RPBE//rev-vdW-DF2 run on Mo(110) surface reaction step Al(CH3)3(s) + MoOF4(s) → Al(CH3)3F(s) + MoOF3(s), with (s) denoting an adsorbed surface species (remark: the barrier may be too low, as DFT didn't follow the whole path) finished: activation barrier with respect to the separately adsorbed reactants = 0.44 eV
RPBE//rev-vdW-DF2 run on the reaction AlH(CH3)2* + TiF4* → AlH(CH3)2F* + TiF3* on Al-terminated γ-TiAl(110) finished: activation barrier with respect to the separately adsorbed reactants = 0.63 eV
RPBE//rev-vdW-DF2 run on surface reaction N2H4(ads) + F(ads) → NH2NH(ads) + HF(ads) on Rh(111) (remark: a lower minimum lies just before the saddle; the top lies below the separated reactants or products) finished: activation barrier with respect to the separately adsorbed reactants = -0.20 eV
optB88-vdW//rev-vdW-DF2 run on elementary step C6H6* + O* → cyclo-CCHCHCHCHCH* + OH* over Ru(0001) (remark: the same calculation in rev-vdW-DF2 missed its lab check) finished: activation barrier with respect to the separately adsorbed reactants = 1.88 eV
RPBE//rev-vdW-DF2 run on surface reaction MoCl4* + Si* → MoCl3* + SiCl* on the Si-terminated (112) surface of tetragonal MoSi2 (remark: the surface itself rearranges) finished: activation barrier with respect to the separately adsorbed reactants = 0.83 eV
rev-vdW-DF2 run on the reaction RuO3(OH)* + H* → RuO3* + H2O* on Ru/Si-terminated CsCl-type RuSi(110) (remark: this method missed its lab check; the saddle is only one stage's, and another may be higher; DFT didn't follow the whole path; a reactant or product has no intact minimum) finished: activation barrier with respect to the separately adsorbed reactants = 1.86 eV
rev-vdW-DF2 run on the reaction MoOCl4* + SiH3* → MoOCl3* + SiH3Cl* on Si-terminated Mo3Si(110) (remark: this method missed its lab check; further bonds break past the saddle) finished: activation barrier with respect to the separately adsorbed reactants = 0.72 eV
r2SCAN+rVV10//rev-vdW-DF2 run on reaction N2H4* + CH3O* → CH3OH* + NH2NH* on N-terminated ε-TaN(10-11) (remark: the same calculation in rev-vdW-DF2 missed its lab check) finished: activation barrier with respect to the separately adsorbed reactants = 1.17 eV